Simulation summary

Compound & Space group & Method & Result \\
\hline
Mg$_2$KF$_5$ & No. 189 & r2SCAN, of the electrons alone, at long wavelengths & optical index n 1.375; birefringence magnitude 0.004 \\
ThNi2Si2 & I4/mmm & r2SCAN & electrical resistivity at 300 K 17.8 μΩ-cm \\